1. XeF$_{2}$ adsorption complex on OH-covered amorphous Al$_{2}$O$_{3}$, with 7.2 OH groups/nm², coverage 0.90 per nm², reacted: split into Xe (unbound) and 2 × F (on Al), 2 Xe-F bonds opened: HSE06-D3//r²SCAN+rVV10 (remark: not checked against measurements; one small patch, and a learned potential made the glass; the surface is metastable, as it has a lower form; other products may be lower) reactive adsorption energy from the gas (negative if exothermic) -1.93 eV
2. the reaction Al(N(CH3)2)2(Me-amd)* → Al(N(CH3)2)2* + Me-amd* on Al/Ir-terminated IrAl(110), Me-amd: N,N'-dimethylacetamidinate: r²SCAN+rVV10//rev-vdW-DF2 (remark: the same calculation in rev-vdW-DF2 missed its lab check) activation barrier from the adsorbed reactant 0.46 eV, energy of the transition state relative to the gas-phase reactant -2.67 eV
3. TiO$_{2}$:Y,W (rutile, 2 Y_Ti + 1 W_Ti in 8 f.u.), lowest-energy ordering found, stress-free Imm2 structure, ideal rutile setting with a ≤ b: PBEsol on r²SCAN+rVV10 geometries (remark: not checked against measurements) mean Born effective charge of Y along a 4.43 e, mean Born effective charge of Y along b 4.43 e, mean Born effective charge of Y along c 4.89 e, mean Born effective charge of O along a -2.52 e, mean Born effective charge of O along b -2.52 e, mean Born effective charge of O along c -2.89 e
4. bare Ru(0001), reaction MoO2Br2 → MoOBr2* + O*, 1.01 nm² cell, gas at 10 Pa: transition-state theory on optB88-vdW//r²SCAN+rVV10 (remark: r2SCAN+rVV10 missed its lab check on sticking probabilities; a higher saddle may lie on the way; a lower path may exist; a structure isn't fully relaxed; the adsorbed molecule has a nearly broken bond; with estimated vibrations) log10 of the rate constant of the reaction from the adsorbed state in s⁻¹ (250 °C) -0.4
5. isolated slab of 4 cation layers cleaved from bulk Fm-3m fluorite CeO$_{2}$ parallel to (110), before adsorption: r²SCAN+rVV10 (remark: the same calculation in HSE06 missed its lab check; the k-mesh can miss a band edge) ionisation energy (from the bulk band edge, mean of both faces) 5.54 eV
6. gaseous Al(SiCl3)Cl2, name: dichloro(trichlorosilyl)aluminium: ωB97X-D3(BJ) Hirshfeld charge on the Al atom 0.46 e, Hirshfeld charge on the trichlorosilyl ligand -0.09 e, Hirshfeld charge on each lone Cl on the central Al -0.18 e
7. clean ruthenium (0001) versus OH-terminated amorphous SiO$_{2}$ (4.1 OH/nm²), initial uptake of tricarbonyl(trimethylenemethane)ruthenium after the inhibitor C6H6 (100 Pa; a layer with a one-molecule gap in each cell wherever it stays), 10 Pa precursor partial pressure: transition-state theory on optB88-vdW//r²SCAN+rVV10 (no better than guessing on published processes) (remark: r2SCAN+rVV10 missed its lab check on sticking probabilities; first steps on ideal surfaces, not a film's selectivity; one patch of a glass that a learned potential made; the reference surface relaxed to a lower form; the slab has a lower form; this approach missed its lab check on selectivity; uptake on Ru(0001) may be too high) log10 of the uptake rate on Ru(0001) over that on SiO2 (150 °C) 4.6
8. SiH2I2 adsorbed on Si-terminated CoSi2(111) precovered with 4.0 (Cp) per nm², 1.49 nm² surface supercell: optB88-vdW//rev-vdW-DF2 (remark: the same calculation in rev-vdW-DF2 missed its lab check on clean surfaces) adsorption energy (negative if bound) -0.73 eV
9. bare Mo(110) slab, reaction Mo(C6H6)2 → C12H11Mo* + H* (by C-H scission) at a full inhibitor layer of (dimethylamino)trimethylsilane (bound by SiMe3(NMe2) → SiC5H14N* + ½ H2; 2.0 per nm²), less one molecule per cell,, 1.54 nm² surface unit cell: rev-vdW-DF2//r²SCAN+rVV10 (remark: not checked against measurements; a structure isn't fully relaxed) transition-state energy (relative to the separated reactants) -2.65 eV, shift of the transition-state energy by the inhibitor (inhibited less uninhibited surface, each at its best site) 0.28 eV, reaction energy (from the separated reactants to the adsorbed products) -3.26 eV
10. Al3Zr (Pm-3m), Al vacancy: r²SCAN + defect scattering theory (remark: not checked against measurements) residual resistivity in the dilute limit 5.21 μΩ cm per at.%
11. InP, Au on the In site (AuIn), overall spin moment 3 μB when the defect charge is +1, 2 μB when it is 0: HISS (remark: the spin is unsure; such barriers missed their lab check, and real ones can be far lower) classical capture barrier from the configuration-coordinate curves (hole capture at charge 0) 0.00 eV, Marcus capture barrier (hole capture at charge 0) 0.00 eV
12. the gas-phase dissociation GaH(PH3) → Ga(PH3) + H: r²SCAN-D4//ωB97X-D3(BJ) (remark: not checked against measurements) bond dissociation energy at 0 K 2.68 eV
13. Co + Cu system (two neutral atoms in free space), pair energy minus the sum of the isolated-atom energies, lowest state found: scalar-relativistic LDA (remark: not checked against measurements) interaction energy (0.25 Å apart) 8280.2 eV, interaction energy (0.3 Å apart) 5353.4 eV, interaction energy (0.35 Å apart) 3658.3 eV, interaction energy (0.4 Å apart) 2520.2 eV, interaction energy (0.45 Å apart) 1720.4 eV, interaction energy (0.5 Å apart) 1200.7 eV
14. low-density a-SiO$_{2}$, one NH3 molecule, single-cell bottleneck in a ring containing 9 silicon and 9 oxygen atoms, center-to-nearest-atom distance 2.26 Å in the pristine glass, closest approach 2.16 Å between H and O: r²SCAN+rVV10 (remark: not checked against measurements; the glass is a bond-switching model; a lower path may be missing) barrier to permeation (highest point of the easiest path through the glass, relative to the free gas) 0.18 eV, barrier to diffusion (highest point of the easiest path through the glass, relative to the lowest site) 0.95 eV, zero-point correction to the barrier to permeation 0.10 eV
15. InGaZnO4 (P2/m), N on O's site, Ga and Zn ordered in rows, charge -1, Cs symmetry: PBEsol at r²SCAN's lattice mean distance from N to 2 Ga neighbours (for the defect's N) 1.875 Å
16. gas-phase dissociative ionization e⁻ + SiCl2(NEt2) → SiCl(NEt2) + Cl⁺ + 2 e⁻: r²SCAN-D4//ωB97X-D3(BJ) (remark: not checked against measurements) thermochemical threshold energy at 0 K 16.00 eV
17. Ruddlesden–Popper (RP) compound Sr$_{5}$Ti$_{4}$O$_{13}$, (001) film at +2% biaxial strain, space group Cmc21: r²SCAN+rVV10 (remark: not checked against measurements) mean bond length of Sr 2.721 Å, shortest bond of Sr 2.459 Å, effective coordination number of Sr 10.3, largest displacement of Sr from its ideal site 0.12 Å, mean bond length of Ti 1.951 Å, shortest bond of Ti 1.880 Å
18. bare Cu(111), reaction Hf(NMe2)4 → C8H23HfN4* + H* (by C-H scission; Hf(NMe2)4 = tetrakis(dimethylamido)hafnium) at a full inhibitor layer of 3-hexyne (bound by hexyne → C6H9* + ½ H2; 2.7 per nm²), less one molecule per cell,, 1.48 nm² cell: r²SCAN+rVV10 (remark: not checked against measurements; an unconfirmed saddle; the inhibitors move aside, over an unknown barrier) transition-state energy (relative to the separated reactants) 0.11 eV, activation barrier (from the adsorbed state) 1.04 eV
19. T-phase (P42/nmc) HfO$_{2}$ (101) film with 6 layers of metal ions and vacuum on both sides, indexed with a = 3.6 Å, b = 3.6 Å, c = 5.2 Å, coverage of 2 H$_{2}$O per 45 Å² on each surface: r²SCAN on r²SCAN+rVV10 geometries (remark: not checked against measurements; sensitive to the arrangement of H) magnitude of the difference between its faces' vacuum levels 0.08 eV
20. gas-phase dissociative electron attachment e⁻ + Ru(CO)4(NCMe) → Ru(CO)4⁻ + MeCN, NCMe: acetonitrile: PBE0-D3(BJ)//ωB97X-D3(BJ) (remark: not checked against measurements) thermochemical threshold energy at 0 K -1.04 eV
21. W3Ag surface alloy on W(110), confined to the top layer: r²SCAN+rVV10 (remark: the added element's arrangement is assumed) work function 4.97 eV
22. transition state of the gas-phase reaction Ru(cyclo[CHCHCHCHN])(EtCp) + Si(OH)(OSiH3)3 → Ru(EtCp)(OH) + Si(OSiH3)3(cyclo[NCHCHCHCH]), singlet path; second reactant: a molecular model of a lone silanol; surface modeled: silica: ωB97X-D3(BJ) Ru-N distance (breaking bond) 2.68 Å, Ru-N Mayer bond order (breaking bond) 0.07, Si-O distance (breaking bond) 1.70 Å, Si-O Mayer bond order (breaking bond) 1.02, Ru-O distance (forming bond) 2.42 Å, Ru-O Mayer bond order (forming bond) 0.13
23. the third transition state in the aqueous cleavage of the Si-Ge bond of Si(GeH3)(OH)2-GeH3 (a cluster model of SiGe) by HO2⁻ (keeping its O-O bond), 3 further explicit waters, etchant at 1 mol/L, associative path; at this point: H transfer: ωB97M-V/SMD//B3LYP-D4 intrinsic atomic orbital charge on the central Si 1.52 e, intrinsic atomic orbital charge on the leaving Ge -0.10 e
24. gaseous MgH(NHMe), name: hydrido(methylamido)magnesium: ωB97M-V without VV10//ωB97X-D3(BJ) dipole moment 0.64 D
25. amorphous Si$_{3}$N$_{4}$ film surface with NH$_{2}$ and NH site densities of 4.3 and 4.3 nm⁻², respectively, H2 adsorbed on a full inhibitor layer of HCOOH (bound by HCOOH + NH2* → CHO2* + NH3; 4.3 per nm²), 1.16 nm² surface unit cell: ωB97M-V//r²SCAN+rVV10 (remark: r2SCAN+rVV10 missed its lab check on layers' densities and losses; one patch of a glass that a learned potential made; the slab has a lower form) molecular adsorption energy (negative if bound) -0.13 eV
26. anatase TiO$_{2}$, H–H defect pair (H$_{\mathrm{i}}$–H$_{\mathrm{i}}$), in the q = +2 charge state: r²SCAN (remark: such values missed their lab check) initial-state O 1s binding-energy shift from the perfect crystal (mean over 2 atoms 1.6 Å from the defect's centre) 0.93 eV, initial-state O 1s binding-energy shift from the perfect crystal (mean over 4 atoms 2.3 Å from the defect's centre) 0.09 eV, initial-state O 1s binding-energy shift from the perfect crystal (mean over 2 atoms 3.2 Å from the defect's centre) 0.16 eV, initial-state O 1s binding-energy shift from the perfect crystal (mean over 2 atoms 4.2 Å from the defect's centre) 0.29 eV, initial-state O 1s binding-energy shift from the perfect crystal (mean over 2 atoms 4.3 Å from the defect's centre) 0.29 eV, initial-state O 1s binding-energy shift from the perfect crystal (mean over 2 atoms 5.6 Å from the defect's centre) 0.27 eV
27. reaction Hf(SH)$_{3}$⁺(g) → Hf(SH)$_{2}$(g) + SH⁺(g): ωB97M-V//ωB97X-D3(BJ) (remark: not checked against measurements) dissociation energy at 0 K 7.20 eV
28. SiH$_{2}$N(CH$_{3}$)$_{2}$ adsorbed on Ru/Si-terminated CsCl-type RuSi(110): RPBE//rev-vdW-DF2 (remark: the same calculation in rev-vdW-DF2 missed its lab check) formation energy (against CH4(g), NH3(g), SiH4(g) and H2(g)) 1.28 eV
29. interstitial O at the (211) twin boundary in θ-CuAl2, GB solute coverage = 1.36 atoms nm⁻²: r²SCAN + Landauer transport (remark: this method missed its lab check on pure metals' clean boundaries; may include another fault beside the boundary; may not be converged) specific resistance added to the clean boundary's 0.051 fΩ m², specific resistance 0.965 fΩ m², mean electron reflection probability 47.9 %, Landauer conductance per area 0.4962 ×10¹⁵ S/m²
30. Si(001)-(2×1) with all other surface sites capped by H, reaction Br* + H* → HBr(g) (recombinative desorption) at neighbouring atoms of two dimers in one row (Si-Br and Ge-H), surface cell area 2.36 nm²: HSE06-D3(BJ)//r²SCAN+rVV10 (remark: r2SCAN+rVV10 missed its lab check on barriers; no saddle was found) activation barrier 3.00 eV
31. amorphous In-Ga-Zn oxide (In:Ga:Zn = 1:2:1), O atom (bonded to 3 Ga; 3.32 Å from the defect) at an O vacancy (charge 0; the missing O was bonded to 3 Ga; nearest metals Ga at 1.6 Å, Ga at 1.6 Å, Ga at 2.4 Å, Ga at 3.2 Å and Zn at 3.4 Å): LAK on r²SCAN geometries (remark: such values missed their lab check; a learned potential made the glass) quadrupole coupling C_Q of ¹⁷O 5.64 MHz
32. amorphous In-Ga-Zn oxide (In:Ga:Zn = 4:1:1), O atom (bonded to 2 In and 2 Zn; to 2 In and 1 Zn without the defect; 3.87 Å from the defect) at interstitial H (charge -1; as a hydroxyl; nearest metals Ga at 2.5 Å, Zn at 2.7 Å, In at 2.7 Å, Zn at 3.1 Å and In at 3.2 Å): r²SCAN (remark: not checked against measurements; a learned potential made the glass; it may ionize in a larger cell; metals trap two of the electrons, and in HSE06 such forms are almost never as stable as charge +1; without the cell's charged background, about 0.2 eV higher per unit of positive charge; with the core hole its sign may differ) initial-state O 1s binding-energy shift (relative to its element's mean in the defect-free film) -0.33 eV, initial-state O 1s binding-energy shift (relative to the same atom without the defect) -0.36 eV